DFT results

At the the RPA on parting layers (on PBEsol's orbitals, with r²SCAN+D4's spacing and relaxation) level, LiH2AsO4 [C2] shows an exfoliation energy in the random phase approximation of 32.0 meV/Å^2.
At the r2SCAN meta-GGA level, Ca10(CO3)(PO4)6 [P1] shows a bulk modulus B_0 of 87 GPa.
At the r2SCAN meta-GGA level, neutral V_C in zirconium tantalum carbide ZrTaC2 [R-3m] shows an energy to create a vacancy of the most electronegative constituent of 1.03 eV and a vacancy-induced change in total magnetic moment of 0.00 μ_B.
At the r2SCAN meta-GGA level, cubic SrNbO3 shows a bulk modulus B_0 of 190 GPa.
At the r²SCAN+rVV10 level, the magnesium tin selenide Mg2Sn3Se8 [P-3m1] shows a total magnetic moment per atom of 0.00 Bohr magnetons per atom.
At the r2SCAN meta-GGA level, CsNb5W4Si18N36 [Cm] (remark: the magnetic order is undecided) shows a maximum atomic magnetic moment μ_max of 0.19 μ_B, a magnetization of 0.02 T, a magnitude of the spin polarisation of the Fermi-level density of states of 17 % and an energy by which FM order is favored over the best competing order of 0.0 meV per magnetic atom.
At the r²SCAN+rVV10 level, the tantalum hydride Ta4H3 [I-43d] shows a computed energy gap of 0.00 eV.
According to r2SCAN meta-GGA, FeCo3Ga4 intermetallic [Im-3m] has a shear modulus of 88 GPa and a Young's modulus (Y) of 219 GPa.
According to r2SCAN meta-GGA, AgVMoO5(TeO3) [P-1] has a formation enthalpy of -1.69 eV/atom.
According to r2SCAN meta-GGA, the (31-2) surface of Fe2Pd7 [C2/m] has a work function of 4.87 eV.
At the HSE06 hybrid DFT level, UPtSn intermetallic [F-43m] shows a computed direct gap E_g^dir of 0.66 eV.
At the r2SCAN meta-GGA level, the gold scandium oxide AuScO2 [R-3m] shows a formation enthalpy of -2.44 eV/atom.
At the r2SCAN meta-GGA level, SrSbF7 [P-1] shows a computed energy gap of 4.87 eV.
According to r²SCAN+rVV10, ordered Hg0.375Zn0.625SnP2 [C2] has a total magnetic moment per atom of 0.00 Bohr magnetons per atom.
At the r2SCAN meta-GGA level, the calcium lanthanum tantalum oxide Ca2LaTaO6 [R3] shows an atomic volume of 13.9 Å3/atom.
At the HSE06 hybrid DFT level, HfTiSe3S [Pm] shows a computed energy gap of 0.60 eV.
At the r2SCAN meta-GGA level, GaZr4N4 [Cmcm] shows a formation enthalpy of -1.66 eV/atom.
According to r²SCAN+rVV10, the (110) surface of NiIn4 intermetallic [Cmce] (no spin) has a work function of 4.00 eV.
According to r2SCAN meta-GGA, the iron cobalt boride FeCoB8 [Pmn21] has a maximum atomic magnetic moment μ_max of 0.85 μ_B, a magnetization of 0.24 T, a magnitude of the spin polarisation of the Fermi-level density of states of 47 % and an energy by which FM order is favored over the best competing order of 26 meV per magnetic atom.
According to r2SCAN meta-GGA, Ta3Co3GaSiAs [C2221] has a density ρ of 11.01 g/cc, a decomposition energy (negative if stable) of 23 meV/atom and a cohesive energy of 5.89 eV/atom.
At the r²SCAN+rVV10 level, the barium indium bismuth fluoride Ba2InBi2F [P42/mcm] shows a formation enthalpy of -1.64 eV/atom.
According to r²SCAN+rVV10, Cu2HgSiTe3S [Cm] has a computed energy gap of 0.22 eV.
According to r²SCAN+U ΔSCF, scaled to measurement, Ca3Gd9Al13Si7O44N4 [C2] has a lowest Ce³⁺ 4f–5d absorption energy of 1.85 eV.
At the r²SCAN+rVV10 level, SnGe3Te4 [R-3m] shows an atomic volume of 30.1 Å3/atom.